crystal, symmetry, theory, result
Ba3PdSn2O9, P-3m1, r²SCAN, energy separation between the two highest valence bands 0.00 eV
monoclinic Ca4Au5Zn3, "Pm, #6", r²SCAN, elastic tensor component C44 25.8 GPa; elastic tensor component C55 19.0 GPa; elastic tensor component C66 20.8 GPa; elastic tensor component C15 2.1 GPa; elastic tensor component C25 0.2 GPa; elastic tensor component C35 1.0 GPa